DFT results

* rhombohedral La2IrCl (space group No. 166): r²SCAN+rVV10 per-atom electron population of the occupied Cl(3p) states 5.4, barycentre of the filled part of the Cl 3p band referenced to the Fermi energy -6.33 eV
* orthorhombic CdSnSbAs (space group No. 24): r²SCAN+rVV10 per-atom electron population of the occupied Cd(4d) states 10, barycentre of the filled part of the Cd 4d band referenced to the Fermi energy -8.80 eV, per-atom electron population of the occupied Sn(5s) states 1.4, barycentre of the filled part of the Sn 5s band referenced to the Fermi energy -8.09 eV, per-atom electron population of the occupied Sn(5p) states 2.3, per-atom electron population of the occupied Sb(5s) states 1.7
* orthorhombic CsCuNpS3 (space group No. 63): r²SCAN+rVV10 per-atom electron population of the occupied Cs(5p) states 6.0, centroid of the occupied Cs 5p PDOS (E_VBM = 0) -8.22 eV, per-atom electron population of the occupied Cu(3d) states 9.7, centroid of the occupied Cu 3d PDOS (E_VBM = 0) -1.98 eV, per-atom electron population of the occupied Np(6d) states 2.4, per-atom electron population of the occupied Np(5f) states 4.0
* monoclinic C5H5BO4 (space group No. 14): r²SCAN+rVV10 per-atom electron population of the occupied C(2p) states 2.7, centroid of the occupied C 2p PDOS (E_VBM = 0) -5.20 eV, per-atom electron population of the occupied H(1s) states 0.6, centroid of the occupied H 1s PDOS (E_VBM = 0) -7.02 eV, per-atom electron population of the occupied B(2p) states 1.3, centroid of the occupied B 2p PDOS (E_VBM = 0) -5.66 eV
* monoclinic CrPSe2S2 (space group No. 12): r²SCAN+rVV10 per-atom electron population of the occupied Cr(3d) states 4.7, centroid of the occupied Cr 3d PDOS (E_VBM = 0) -1.92 eV, per-atom electron population of the occupied P(3p) states 2.9, per-atom electron population of the occupied Se(4p) states 4.4, centroid of the occupied Se 4p PDOS (E_VBM = 0) -2.83 eV, per-atom electron population of the occupied S(3p) states 4.5
* trigonal YRhPt2Si2 (space group No. 164): r2SCAN meta-GGA per-atom electron population of the occupied Y(4d) states 2.0, barycentre of the filled part of the Y 4d band referenced to the Fermi energy -2.59 eV, per-atom electron population of the occupied Rh(4d) states 8.4, barycentre of the filled part of the Rh 4d band referenced to the Fermi energy -2.72 eV, per-atom electron population of the occupied Pt(5d) states 8.9, barycentre of the filled part of the Pt 5d band referenced to the Fermi energy -4.39 eV
* trigonal MgZnTe2 (space group No. 156): r²SCAN+rVV10 per-atom electron population of the occupied Zn(3d) states 10, centroid of the occupied Zn 3d PDOS (E_VBM = 0) -6.57 eV, per-atom electron population of the occupied Te(5s) states 1.9, centroid of the occupied Te 5s PDOS (E_VBM = 0) -10.55 eV, per-atom electron population of the occupied Te(5p) states 5.2, centroid of the occupied Te 5p PDOS (E_VBM = 0) -1.90 eV
* tetragonal La2AgO2 (space group No. 139): r2SCAN meta-GGA per-atom electron population of the occupied Ag(4d) states 9.8, barycentre of the filled part of the Ag 4d band referenced to the Fermi energy -4.79 eV, per-atom electron population of the occupied La(5d) states 1.4, barycentre of the filled part of the La 5d band referenced to the Fermi energy -4.26 eV, per-atom electron population of the occupied La(4f) states 0.2, barycentre of the filled part of the La 4f band referenced to the Fermi energy -4.19 eV